Calculated properties

Task: estimate the GW (G0W0 from PBE) result for rock-salt CsCl [Fm-3m].
Answer: computed smallest direct gap 7.657 eV
As measured, CsCl (CsCl type, Pm-3m) has a band gap of 8.3 eV (mostly low-temperature values).

Q: What does PBE0 give for ordered AlTe$_{0.25}$Se$_{0.25}$S$_{0.5}$ [P3m1]?
A: The computed smallest direct gap is 2.594 eV.